C12H9Cl2CuN3S [Cc]
functional: r²SCAN+rVV10 shifted to the HSE06 gap
calculated excess of the optical onset over the energy gap: 0.08 eV
photon energy at which the direct absorption coefficient reaches 10 μm⁻¹: 2.23 eV
linear absorption coefficient (direct transitions, 589 nm): 6.6 per μm
photovoltaic efficiency limit of a 0.5 μm film from direct optical transitions: 15.6 %

tetragonal AgFe2GaTe4 [I-42m, tetragonal]
functional: r²SCAN+rVV10 shifted to the HSE06 gap
calculated excess of the optical onset over the energy gap: 0.16 eV
photon energy at which the direct absorption coefficient reaches 10 μm⁻¹: 2.44 eV
linear absorption coefficient (direct transitions, 589 nm): 1.3 per μm
photovoltaic efficiency limit of a 0.5 μm film from direct optical transitions: 18.5 %

orthorhombic FrAuNpTe3 [Cmcm, orthorhombic]
functional: r²SCAN+rVV10 shifted to the HSE06 gap
calculated excess of the optical onset over the energy gap: 0.41 eV
photon energy at which the direct absorption coefficient reaches 10 μm⁻¹: 1.65 eV
linear absorption coefficient (direct transitions, 589 nm): 17 per μm
photovoltaic efficiency limit of a 0.5 μm film from direct optical transitions: 21.6 %

NaAcOsO6 [P312]
functional: r²SCAN shifted to the HSE06 gap
calculated excess of the optical onset over the energy gap: 0.21 eV
photon energy at which the direct absorption coefficient reaches 10 μm⁻¹: 2.67 eV
linear absorption coefficient (direct transitions, 589 nm): 0.00 per μm
photovoltaic efficiency limit of a 0.5 μm film from direct optical transitions: 13.3 %

monoclinic Rb4U3Si4O17 [C2/m, monoclinic]
functional: r²SCAN+U shifted to the HSE06 gap
calculated excess of the optical onset over the energy gap: 0.28 eV
photon energy at which the direct absorption coefficient reaches 10 μm⁻¹: 2.82 eV
linear absorption coefficient (direct transitions, 589 nm): 0.00 per μm
photovoltaic efficiency limit of a 0.5 μm film from direct optical transitions: 4.8 %

tetragonal RbHgI [P4/nmm, tetragonal]
functional: r²SCAN+rVV10 shifted to the HSE06 gap
calculated excess of the optical onset over the energy gap: 1.01 eV
photon energy at which the direct absorption coefficient reaches 10 μm⁻¹: 2.93 eV
linear absorption coefficient (direct transitions, 589 nm): 0.00 per μm
photovoltaic efficiency limit of a 0.5 μm film from direct optical transitions: 3.8 %

BaSmCuSe2S [Cmcm]
functional: r²SCAN+rVV10 shifted to the HSE06 gap
remark: 4f levels left out
calculated excess of the optical onset over the energy gap: 0.72 eV
photon energy at which the direct absorption coefficient reaches 10 μm⁻¹: 3.50 eV
linear absorption coefficient (direct transitions, 589 nm): 0.00 per μm
photovoltaic efficiency limit of a 0.5 μm film from direct optical transitions: 9.1 %

ZnTlSb [Pnma]
functional: r²SCAN+rVV10 shifted to the HSE06 gap
calculated excess of the optical onset over the energy gap: 0.32 eV
photon energy at which the direct absorption coefficient reaches 10 μm⁻¹: 1.01 eV
linear absorption coefficient (direct transitions, 589 nm): 81 per μm
photovoltaic efficiency limit of a 0.5 μm film from direct optical transitions: 6.8 %

triclinic Sr2AgPbCl8 [P-1, triclinic]
functional: r²SCAN+rVV10 shifted to the HSE06 gap
calculated excess of the optical onset over the energy gap: 0.07 eV
photon energy at which the direct absorption coefficient reaches 10 μm⁻¹: 2.36 eV
linear absorption coefficient (direct transitions, 589 nm): 1.3 per μm
photovoltaic efficiency limit of a 0.5 μm film from direct optical transitions: 18.5 %

monoclinic Ca2PaP3 [C2/m, monoclinic]
functional: r²SCAN shifted to the HSE06 gap
calculated excess of the optical onset over the energy gap: 0.33 eV
photon energy at which the direct absorption coefficient reaches 10 μm⁻¹: 1.90 eV
linear absorption coefficient (direct transitions, 589 nm): 30 per μm
photovoltaic efficiency limit of a 0.5 μm film from direct optical transitions: 22.3 %

BiScSe3 [R3m]
functional: r²SCAN+rVV10 shifted to the HSE06 gap
calculated excess of the optical onset over the energy gap: 0.13 eV
photon energy at which the direct absorption coefficient reaches 10 μm⁻¹: 2.36 eV
linear absorption coefficient (direct transitions, 589 nm): 4.1 per μm
photovoltaic efficiency limit of a 0.5 μm film from direct optical transitions: 26.1 %

triclinic C13H9AuCl3N [P-1, triclinic]
functional: r²SCAN+rVV10 shifted to the HSE06 gap
calculated excess of the optical onset over the energy gap: 0.80 eV
photon energy at which the direct absorption coefficient reaches 10 μm⁻¹: 2.94 eV
linear absorption coefficient (direct transitions, 589 nm): 0.00 per μm
photovoltaic efficiency limit of a 0.5 μm film from direct optical transitions: 8.4 %